First-principles data

Ca-Ag-Ga compound CaAg5Ga (space group I-4m2); HSE12s; volume per atom 19.8 A^3/atom